First-principles data

Ca1 Cu1 Si1 (I4_1md, No. 109) by r²SCAN → d_NN(Cu–Si) 2.35 angstrom, d_NN(Ca–Cu) 3.07 angstrom
Al2 Ba1 S6 Si1 (P1, No. 1) by HSE → calculated smallest direct gap 3.96 eV, bandgap calculated with spin–orbit coupling (SOC) 3.83 eV
Au1 P1 Rb1 S2 Se1 (C2/m, No. 12) by r²SCAN+rVV10 shifted to the HSE06 gap → calculated energy difference ΔE (absorption onset minus band gap) 0.27 eV, direct absorption edge (α = 10 μm⁻¹) 3.43 eV, direct absorption coefficient at 589 nm 0.00 per μm, ideal solar cell efficiency η (thickness L = 0.5 μm, direct absorption) 9.7 %
Cu2 Si3 Y2 (Cmcm, No. 63) by r²SCAN → nearest-neighbour Si–Si distance 2.34 angstrom, d_NN(Cu–Si) 2.38 angstrom, d_NN(Y–Si) 2.94 angstrom
Si23 Sr1 (Pm-3n, No. 223) by r²SCAN → Sr 4d projected DOS at the Fermi level (states/eV per Sr atom) 0.34, Si 3p projected DOS at the Fermi level (states/eV per Si atom) 0.18
Na3 S6 Tm1 Y2 (C2/m, No. 12) by r²SCAN shifted to the HSE06 gap → long-wavelength refractive index 2.20, high-frequency dielectric constant ε_∞ 4.83, n(589 nm) 2.30, zero-frequency electronic birefringence Δn(0) 0.106, double refraction for 589 nm light 0.130, reciprocal dispersive power 16
Ag1 K1 O6 P2 (P2_1/c, No. 14) by r²SCAN → d_NN(P–O) 1.49 angstrom, d_NN(Ag–O) 2.31 angstrom, d_NN(K–O) 2.69 angstrom
Mg1 Mn1 S8 Sc4 (R3m, No. 160) by r²SCAN → effective mass of electrons in the (001) plane 0.85 mₑ, electron effective mass m_e* along the c direction 1.1 mₑ
Ru1 W1 Zn1 (P4/nmm, No. 129) by r²SCAN → CIE L* 80, a* -1, b* (CIELAB color) -4, colour coordinate C* (CIELAB) 4
SrAu3Sb2 (P-1) by r²SCAN+rVV10 → d_NN(Au–Sb) 2.66 angstrom, d_NN(Sr–Au) 3.23 angstrom
H10 Ni1 O16 P4 (P-1, No. 2) by r²SCAN+U+rVV10 → effective DOS N_v (T = 300 K) 4.3e+20 per cm³, energy offset ΔE to the next same-spin valence band 0.07 eV, energy spacing ΔE between the α- and β-spin valence-band tops 0.04 eV
Si6 Ti2 W1 (C222, No. 21) by r²SCAN → calculated band gap 0.00 eV
LiCaGaN2 (P21/c) by r²SCAN → elastic stiffness constant C44 95.9 GPa, elastic stiffness constant C55 98.5 GPa, elastic stiffness constant C66 101 GPa, elastic stiffness constant C15 8.6 GPa, elastic stiffness constant C25 14.8 GPa, elastic stiffness constant C35 -8.2 GPa
Cu3 Fe1 Ni4 (I4/mmm, No. 139) by r²SCAN → imaginary part of the interband dielectric function at 0.5 eV 67, imaginary part of the interband dielectric function at 0.75 eV 60, imaginary part of the interband dielectric function at 1 eV 43, imaginary part of the interband dielectric function at 1.25 eV 36, imaginary part of the interband dielectric function at 1.5 eV 26, imaginary part of the interband dielectric function at 2 eV 21
Ge1 Ir1 Mg1 (Pnma, No. 62) by r²SCAN → K_0 144 GPa
Br6 Co1 Sn2 (C2/c, No. 15) by r²SCAN+U+rVV10 → mean Bader effective charge Q_B of Co 1.11 e, mean Bader effective charge Q_B of Sn 1.16 e, mean Bader effective charge Q_B of Br -0.57 e
K2 S1 Sb2 Sc2 (I4/mmm, No. 139) by r²SCAN+rVV10 → mean Bader effective charge Q_B of K 0.76 e, mean Bader effective charge Q_B of Sc 1.63 e, mean Bader effective charge Q_B of Sb -1.66 e, mean Bader effective charge Q_B of S -1.48 e
Ag1 Ni1 Pd2 Sc4 (R-3m, No. 166) by r²SCAN → unscreened free-carrier plasma energy ħω_p 5.34 eV, lowest principal unscreened plasma frequency 5.15 eV, position of the lowest plasmon resonance 11.03 eV, −ε_1/ε_2 at 633 nm 0.43, absorptance averaged over the solar spectrum in the opaque limit 39 %, T_vis of a 10 nm film 53 %
Cr3 K1 S3 (P6_3/m, No. 176) by r²SCAN → calculated band gap 1.01 eV
Ir1 Mg2 Zn1 (Pmmn, No. 59), 193Ir Mössbauer spectroscopy by r²SCAN → chemical isomer shift of Ir relative to iridium metal 0.54 mm/s
Cr1 Fe3 Mn2 O24 P6 (P1, No. 1) by r²SCAN+U → hole effective mass at 3° from [1−10] 1.2 mₑ, hole effective mass at 4° from [110] 5.5 mₑ, valence-band hole effective mass at an angle of 5° to the reciprocal axis c* 31 mₑ
Ag5 Mg1 (R32, No. 155) by r²SCAN → imaginary part of the interband dielectric function at 0.5 eV 34, imaginary part of the interband dielectric function at 0.75 eV 14, imaginary part of the interband dielectric function at 1 eV 17, imaginary part of the interband dielectric function at 1.25 eV 20, imaginary part of the interband dielectric function at 1.5 eV 13, imaginary part of the interband dielectric function at 2 eV 3.6
Pd4 Y1 (Imma, No. 74) by r²SCAN → ρλ figure of merit along the worst transport axis 25.7 ×10⁻¹⁶ Ω m²
H6 Na1 Sr2 Tc1 (Fm-3m, No. 225) by r²SCAN → d_NN(Tc–H) 1.79 angstrom, d_NN(Na–H) 2.13 angstrom, d_NN(Sr–H) 2.78 angstrom